Formula; Space group; Method; Result
monoclinic CsPb₂ReO₆; #11; r2SCAN; "density ρ 6.10 g cm⁻³; energy above the convex hull of competing phases 50 meV/atom; E_coh 4.77 eV/atom"
rhombohedral CsBaLaWO₆; #146; r2SCAN; "density ρ 7.02 g cm⁻³; energy above the convex hull of competing phases 64 meV/atom; E_coh 6.03 eV/atom"
tetragonal CaNi₂GeAs; #129; r2SCAN+rVV10; "density ρ 6.29 g cm⁻³; energy above the convex hull of competing phases 22 meV/atom; E_coh 4.50 eV/atom; density of states at the Fermi level 0.61 per eV per atom"
monoclinic ordered FrI₀.₅Br₂.₅; #8; r2SCAN+rVV10; density ρ 4.87 g cm⁻³
tetragonal Ag₂BiO₄; #88; PBE; "density ρ 8.41 g cm⁻³; energy above the convex hull of competing phases 10 meV/atom; E_coh 3.35 eV/atom; density of states at the Fermi level 0.60 per eV per atom"
La2CeO5; Pnma; r2SCAN; "density ρ 6.01 g cm⁻³; energy above the convex hull of competing phases 67 meV/atom; E_coh 6.88 eV/atom"
NaGeB3; Cm; r2SCAN; "density ρ 3.43 g cm⁻³; energy above the convex hull of competing phases 19 meV/atom; E_coh 4.82 eV/atom"
tetragonal Y₂RhPt₅; #123; PBE; "density ρ 15.03 g cm⁻³; energy above the convex hull of competing phases 14 meV/atom; E_coh 6.13 eV/atom; density of states at the Fermi level 0.97 per eV per atom"
monoclinic KCr(C₂O₄)₂·2H₂O; #12; r2SCAN+U+rVV10; "density ρ 2.23 g cm⁻³; energy above the convex hull of competing phases 58 meV/atom"
orthorhombic AgPt₃O₆; #65; r2SCAN; "density ρ 11.21 g cm⁻³; energy above the convex hull of competing phases -17 meV/atom; E_coh 4.28 eV/atom; density of states at the Fermi level 0.24 per eV per atom"
tetragonal Pt₃Ga; #140; r2SCAN; "density ρ 18.16 g cm⁻³; energy above the convex hull of competing phases -38 meV/atom; E_coh 5.45 eV/atom; density of states at the Fermi level 0.53 per eV per atom"
orthorhombic Na₇Mn₂Cl₈F₃; #63; r2SCAN+U; "density ρ 2.40 g cm⁻³; energy above the convex hull of competing phases 28 meV/atom"
DyCu3Mn4O12; Im-3; r2SCAN; "density ρ 6.72 g cm⁻³; energy above the convex hull of competing phases 2 meV/atom; density of states at the Fermi level 0.20 per eV per atom"
orthorhombic BaZnF₄; #36; r2SCAN; "density ρ 5.21 g cm⁻³; energy above the convex hull of competing phases 2 meV/atom; E_coh 4.58 eV/atom"
K2LiCrF6; Fm-3m; r2SCAN+U; "density ρ 3.33 g cm⁻³; energy above the convex hull of competing phases -53 meV/atom"
triclinic AgAuF₅; #2; r2SCAN; "density ρ 6.20 g cm⁻³; energy above the convex hull of competing phases -1 meV/atom; E_coh 2.79 eV/atom"